Calculated properties

| compound | symmetry | functional | mean atomic volume [Å^3/atom] |
|---|---|---|---|
| NdCeH2Br4 | P-6m2 | r2SCAN+rVV10 | 24.3 |
| La3Ta2O2N5 | I4/mmm | r2SCAN | 14.2 |
| Ca2NpIr3 intermetallic | R-3m | r2SCAN | 19.8 |
| NaLi2NpBr8 | P-1 | r2SCAN+U | 31.5 |